DFT results

According to LAK, ScRuGe (space group P6̄2m) ((0001) plane strained biaxially by -3.6%) (remark: doubtful) has an electronic density of states near the Fermi level (within about 0.2 eV) of 0.345 states/eV per atom.
According to WC, ordered Ga₀.₅Al₀.₅As₀.₅P₁.₅ (space group P3m1) has an electronic density of states near the Fermi level (within about 0.2 eV) of 0.167 states/eV per atom.
According to PBEsol, SrCaRu2O6 (space group I-42m) (-1.5% uniaxial strain along [110]) has an electronic density of states near the Fermi level (within about 0.2 eV) of 0.582 states/eV per atom, a spin polarization around the Fermi energy of -19.63 %, a highest spin moment of any atom of 0.827 μ_B, an energy difference ΔE with respect to the unstrained lattice of 2.093 meV per atom and a uniaxial tensile stress (negative in compression) of -3.995 GPa.
According to LDA, ZrMoN2 (space group R-3m) (+4.5% uniaxial strain along [1-100]) has an electronic density of states near the Fermi level (within about 0.2 eV) of 0.627 states/eV per atom and an average Fermi velocity of 3.724 10⁵ m/s.
According to r²SCAN+rVV10, AlBNAs (space group Cm) has an electronic density of states near the Fermi level (within about 0.2 eV) of 0.120 states/eV per atom.
At the PBE+D3 level, ordered AgSe₀.₅S₀.₅ (space group R3̄m) shows an electronic density of states near the Fermi level (within about 0.2 eV) of 0.518 states/eV per atom and an average Fermi velocity of 6.927 10⁵ m/s.
At the PBE level, ordered NbAs₀.₂₅P₀.₇₅ (space group Cm) (+3% biaxial strain in (001), no Poisson relaxation) (remark: doubtful) shows an electronic density of states near the Fermi level (within about 0.2 eV) of 0.165 states/eV per atom.
According to PBEsol, Ti3Mo5 (space group C2/m) has an electronic density of states near the Fermi level (within about 0.2 eV) of 0.972 states/eV per atom.
According to PBEsol, ordered CdS₀.₇₅Te₀.₂₅ (space group R3̄m) has an electronic density of states near the Fermi level (within about 0.2 eV) of 0.158 states/eV per atom.
According to PBEsol, ordered AlP₀.₅Sb₀.₅ (space group P4/mmm) has an electronic density of states near the Fermi level (within about 0.2 eV) of 0.503 states/eV per atom, an average Fermi velocity of 6.023 10⁵ m/s, a GH of 21.97 GPa, a Young's modulus E in the Hill approximation of 60.52 GPa, an elastic tensor component C11 of 108.3 GPa and an elastic tensor component C12 of 93.80 GPa.
According to r2SCAN, MnCoPtNi (space group Pmmm) ((001) plane strained biaxially by +4.5%) has an electronic density of states near the Fermi level (within about 0.2 eV) of 0.532 states/eV per atom, an average Fermi velocity of 4.945 10⁵ m/s, a spin polarization around the Fermi energy of -34.28 % and a highest spin moment of any atom of 3.860 μ_B.
At the PW91 level, Au₂AlSn (space group P6̄m2) (under uniaxial strain of -2.25% in the [0001] direction, other dimensions fixed) shows an electronic density of states near the Fermi level (within about 0.2 eV) of 0.291 states/eV per atom, an average Fermi velocity of 10.61 10⁵ m/s, an energy difference ΔE with respect to the unstrained lattice of 5.724 meV per atom and a uniaxial tensile stress (negative in compression) of -3.888 GPa.
At the PBE level, CsCl-type LuHg shows an electronic density of states near the Fermi level (within about 0.2 eV) of 0.653 states/eV per atom, an average Fermi velocity of 5.576 10⁵ m/s, a GH of 29.67 GPa, a Young's modulus E in the Hill approximation of 78.23 GPa, an elastic tensor component C11 of 97.52 GPa and an elastic tensor component C12 of 58.91 GPa.
According to PBE, tellurium (space group Pm3̄m) (under +3% shear between [110] and [001]) (remark: doubtful: the differences between the cells may be largely numerical noise or rounding) has an electronic density of states near the Fermi level (within about 0.2 eV) of 0.597 states/eV per atom.
According to WC, InSbSe₃ (space group R3m) has an electronic density of states near the Fermi level (within about 0.2 eV) of 0.416 states/eV per atom.
At the PBEsol level, D022 tantalum trialuminide (space group I4/mmm) shows an electronic density of states near the Fermi level (within about 0.2 eV) of 0.156 states/eV per atom and an average Fermi velocity of 3.449 10⁵ m/s.
According to GFN1-xTB (tight binding), zirconium(IV) selenide (space group P3̄m1) (under 2 GPa pressure) (remark: doubtful: it relaxed to a cell whose proportions differ from the given one's by over 8%) has an electronic density of states near the Fermi level (within about 0.2 eV) of 0.203 states/eV per atom and an average Fermi velocity of 1.164 10⁵ m/s.
At the PBEsol level, TiMo₃C₄ (space group C2/m) ((001) plane strained biaxially by -0.5%) shows an electronic density of states near the Fermi level (within about 0.2 eV) of 0.440 states/eV per atom, an energy difference ΔE with respect to the unstrained lattice of 1.237 meV per atom and a mean biaxial stress (tension positive) of -3.604 GPa.
At the PBEsol level, ThAu (space group Cmcm) (in the ThRh lattice) shows an electronic density of states near the Fermi level (within about 0.2 eV) of 0.914 states/eV per atom and an average Fermi velocity of 4.048 10⁵ m/s.
According to PBE+D3(BJ), Au₂CuSn (space group C2/m) (under 0.5 GPa pressure) has an electronic density of states near the Fermi level (within about 0.2 eV) of 0.275 states/eV per atom and an average Fermi velocity of 9.133 10⁵ m/s.
At the RPBE level, CsScBr₂Cl (space group P4/mmm) ((110) plane strained biaxially by +2.25%) shows an electronic density of states near the Fermi level (within about 0.2 eV) of 0.828 states/eV per atom, an energy difference ΔE with respect to the unstrained lattice of 5.325 meV per atom and a mean biaxial stress (tension positive) of 0.898 GPa.
At the PBEsol level, W₃Mn₃Pt₂ (space group P6̄m2) (+3% biaxial strain in (112̄0), no Poisson relaxation) shows an electronic density of states near the Fermi level (within about 0.2 eV) of 0.990 states/eV per atom, an energy difference ΔE with respect to the unstrained lattice of 45.78 meV per atom and a mean biaxial stress (tension positive) of 16.78 GPa.
According to LAK, rock-salt scandium monosulphide (space group Fm3̄m) has an electronic density of states near the Fermi level (within about 0.2 eV) of 0.536 states/eV per atom and an average Fermi velocity of 7.309 10⁵ m/s.
At the revPBE level, a sheet of HfZrSn2Se8 (-1.5% biaxial strain in its plane) (remark: doubtful) shows an electronic density of states near the Fermi level (within about 0.2 eV) of 0.181 states/eV per atom.